Computed values

Si on Ga's site with added H near the interface of Si3N4 on the polar faces of GaN, 5.9 Å into the GaN from interface 1, the Ga face, (0001), of GaN against Si3N4 | HSE06 (remark: one site in one model; not checked against measurements) | H trapping energy relative to the H interstitial 4.9 Å into GaN (positive = bound), E_F = E_C of GaN 0.63 eV
a shorted capacitor of polar (Pca21) ZrO2 (111) between Ru(0001) electrodes, 6 cation planes thick, hcp Ru strained to fit the film, abrupt single-domain model, polarization counted from cubic fluorite, with 1/2 H added for each outermost cation at its top interface, polarized toward the top interface | r2SCAN+rVV10 (remark: not checked against measurements) | polarisation along the film normal at mid-thickness as a proportion of its bulk value 109 %
baddeleyite-type HfO2, Sc atom occupying a Hf lattice site adjacent to a W atom occupying a Hf lattice site, in its lowest form at each charge | HSE06 (remark: the supercell may bias an open shell's anisotropy; not checked against measurements) | formation energy sensitivity to equibiaxial tensile strain in the (001) plane for the defect with charge 0, ∂E_form/∂ε 93 meV/% | slope of defect formation energy vs. axial tensile strain, uniaxial stress in the [100] direction, q = 0 29 meV/%
a-SiO2, 1.4 free OH per square nanometre, ligand transfer O* + CH3COCl → O-CO(CH3)* + Cl*, which hands Cl to a top Si atom (originally bonded to 4 O), 1.45 nm² cell | transition-state theory on rev-vdW-DF2//r2SCAN+rVV10 (remark: not checked against measurements; a higher saddle may lie on the way; a lower path may exist; one patch of a glass that a learned potential made; the barrier may be largely the molecule's release from another site; the site is in a strained three-membered ring; the surface is metastable, as it has a lower form) | log10(rate/s⁻¹) per free site, from the gas at 1 Torr and 150 °C -10.2 | log10(rate/s⁻¹) per free site, from the gas at 1 Torr and 250 °C -8.2 | log10(rate/s⁻¹) per free site, from the gas at 1 Torr and 350 °C -6.9 | log10 of the first-order rate constant in s⁻¹ for reaction of the adsorbed reactant at 150 °C -6.4 | log10 of the first-order rate constant in s⁻¹ for reaction of the adsorbed reactant at 250 °C -2.6 | log10 of the first-order rate constant in s⁻¹ for reaction of the adsorbed reactant at 350 °C -0.1
bare (111) slab of bixbyite-phase In2O3, O atom (bonded to H and C, and to In of the surface; donating an H bond to O) of intact adsorbed iPrOH, coverage 0.56 per nm² | HSE06 ΔSCF on r2SCAN+rVV10 geometries | O 1s binding energy (referenced to the vacuum level of the adsorbate-free surface, calibrated to one measured line) 537.90 eV | O 1s binding energy shift relative to the substrate peak 3.00 eV
Sn_6 cluster on Ru(0001) fully covered with H occupying the fcc hollow sites, lowest form found, unreacted with the surface | r2SCAN+rVV10 (remark: this method missed its lab check; includes the adatoms' reaction with the surface's H; a larger cell may hold a lower, longer shape; rests on an intact structure that is metastable against reacting with the surface) | energy released per atom when isolated adatoms aggregate into the cluster (positive if exothermic) -0.14 eV | reaction energy for cluster(N) → cluster(N−1) + isolated adatom, all adsorbed -0.98 eV
amorphous phase of In-Ga-Zn-O with 1:3:6 cation stoichiometry, O atom (bonded to 2 Ga and 2 Zn; 2.96 Å from the defect) at interstitial H (charge +1; as a hydroxyl; nearest metals Zn at 2.3 Å, Zn at 2.4 Å, Zn at 2.5 Å, Zn at 2.6 Å and In at 2.8 Å) | LAK on r2SCAN geometries (remark: such values missed their lab check; a learned potential made the glass; includes a lasting rearrangement of the glass) | C_Q (e²qQ/h) of ¹⁷O -2.14 MHz
4H-SiC, interstitial C adjacent to interstitial C, net spin 1 μB at charge +1 and 0 μB at charge 0 | r²SCAN (remark: such barriers missed their lab check, and real ones can be far lower) | classical electron-capture energy barrier from the crossing of the configuration-coordinate curves, initial charge +1 1.51 eV | Marcus barrier for electron capture in charge state +1 1.71 eV | Marcus barrier for hole capture in charge state 0 0.01 eV